Crystal; System; Method; Multiplicity of the most stable spin state
gaseous W(C2H4)(CO)4⁻; anion of: tetracarbonyl(ethylene)tungsten; ωB97M-V//ωB97X-D3(BJ); 2